Computed values

[rev-vdW-DF2] In2PbF4 [I4/mmm, #139]: V/N = 19.5 Å³ per atom